First-principles data

Formula & Symmetry & Case & Theory & Remark & Result & observed \\
\hline
Ba$_3$MgTe$_2$S$_3$(21-30) surface & P6$_3$/mcm, No. 193 & - & r2SCAN+rVV10 & - & electron work function 2.87 eV & - \\
tungsten diselenide (WSe$_2$) & R3m, No. 160 & - & HSE06+D3 & - & calculated electronic band gap 1.27 eV & WSe2 (2H): band gap = 1.2 eV (indirect, bulk) \\
Ag$_2$Al$_2$Se$_3$S & C2, No. 5 & - & r²SCAN & - & net spin moment 0.00 μB/atom & - \\
Cd5Se4S & P3m1 & - & strained cells' levels (r2SCAN, without spin-orbit coupling) & - & conduction-band deformation potential 4.1 eV & - \\
CuW2N3 & P-6m2 & - & r²SCAN & - & calculated electronic band gap 0.00 eV & - \\
RbNdTe₂ & P6₃/mmc, #194 & temperature: 300 & Boltzmann equation in PET-OMat, on a structure that the potential relaxed and DFT didn't & - & mean lattice thermal conductivity κ$_L$ at 300 K (BTE, machine learning potential) 1.57 W m-1 K-1; MLIP-BTE lattice thermal conductivity κ$_L$ in the best-conducting direction at 300 K 1.92 W m-1 K-1; lowest principal lattice thermal conductivity (LTC) at 300 K from a phonon BTE calculation with a machine learning potential (MLP) 0.87 W m-1 K-1; ratio of κ$_L$ along the most conductive direction to that along the least conductive at 300 K (Boltzmann transport, ML interatomic potential) 2.21; mean lattice contribution to the thermal conductivity at 300 K with all elements monoisotopic (Boltzmann equation, machine-learnt potential) 1.59 W m-1 K-1; average phonon linewidth as a percentage of frequency at 300 K from a BTE calculation with a machine learning potential (MLP) 2.02 % & - \\
Nb$_5$SiSb$_2$(010) surface & Pnma, No. 62 & - & r2SCAN+rVV10 & - & electron work function 4.52 eV & - \\
MnGe$_2$O$_6$ & P4$_2$/mnm, No. 136 & temperature: 300, grain: 20 & r²SCAN & without scattering by spins & highest principal lattice thermal conductivity (LTC) at 300 K from an r2SCAN phonon BTE calculation 44.58 W m-1 K-1; lattice contribution to the thermal conductivity at 300 K (directional average, single isotope per element, r2SCAN + BTE) 38.20 W m-1 K-1; lattice thermal conductivity κ$_a$ at 300 K from r2SCAN BTE calculations 32.53 W m-1 K-1; lattice thermal conductivity along the b axis at 300 K (BTE, r2SCAN) 32.53 W m-1 K-1; phonon thermal conductivity along the c axis at 300 K from r2SCAN Boltzmann transport calculations 44.58 W m-1 K-1 & - \\